Computed values

According to PET-MAD-S 1.6 (machine-learned potential), Mo2CuAl9 (P312) has a lowest optical phonon at the zone centre (negative if imaginary) of 126.3 cm⁻¹.

According to WC, wurtzite gallium mononitride (+3% equibiaxial strain in (10-10)) has a lowest optical phonon at the zone centre (negative if imaginary) of 132.6 cm⁻¹.

At the HSE06 level, Be3ZnS3Te (R3m) shows a lowest optical phonon at the zone centre (negative if imaginary) of 112.7 cm⁻¹.

According to rVV10, Ga2TeSe (P-6m2) (+1.2% uniaxial strain along [11-20]) has a lowest optical phonon at the zone centre (negative if imaginary) of 19.50 cm⁻¹.

At the GAM level, B11 TiCu (-2.4% equibiaxial strain in (100)) shows a lowest optical phonon at the zone centre (negative if imaginary) of 194.6 cm⁻¹.

According to r2SCAN, L21 VNi2Ga has a lowest optical phonon at the zone centre (negative if imaginary) of 139.3 cm⁻¹.

At the PBEsol level, BaTiN2 (P4/nmm) shows a lowest optical phonon at the zone centre (negative if imaginary) of 81.75 cm⁻¹.

At the r2SCAN level, CsKYInCl6 (R3) shows a lowest optical phonon at the zone centre (negative if imaginary) of 34.01 cm⁻¹, a mean electronic relative permittivity of 2.880, a long-wavelength refractive index (mean over directions) of 1.697 and a birefringence (extraordinary less ordinary index) of -0.028.

According to r2SCAN, dinickel germanide (P63/mmc) (+2% equibiaxial strain in (0001)) has a lowest optical phonon at the zone centre (negative if imaginary) of 78.61 cm⁻¹.

According to HSE06, BaHgGa2Al (I-4m2) has a lowest optical phonon at the zone centre (negative if imaginary) of 55.91 cm⁻¹.

According to PBEsol, Ba2LaRuO6 (R-3) (under uniaxial strain of +2% in the [11-20] direction) (remark: not the ground state) has a lowest optical phonon at the zone centre (negative if imaginary) of 45.91 cm⁻¹.

At the PET-MAD-S 1.6 (machine-learned potential) level, β-magnesium silver antimonide shows a lowest optical phonon at the zone centre (negative if imaginary) of 47.53 cm⁻¹.

At the HSE06 level, LiLuNiSn (F-43m) (-2% equibiaxial strain in (001)) shows a lowest optical phonon at the zone centre (negative if imaginary) of 141.1 cm⁻¹.

According to PBEsol, Ta5Ru (C2/m) (under uniaxial strain of -1.5% in the [010] direction) has a lowest optical phonon at the zone centre (negative if imaginary) of 119.8 cm⁻¹.

At the rVV10 level, Sb2SSeTe (P21/m) (+3% biaxial strain parallel to (010), zero out-of-plane strain) shows a lowest optical phonon at the zone centre (negative if imaginary) of 28.29 cm⁻¹.

At the r²SCAN+D4 level, GaSiO3 (P-31m) (+2.25% shear strain between [0001] and [11-20]) shows a lowest optical phonon at the zone centre (negative if imaginary) of 190.0 cm⁻¹, a mean electronic relative permittivity of 3.295 and a long-wavelength refractive index (mean over directions) of 1.815.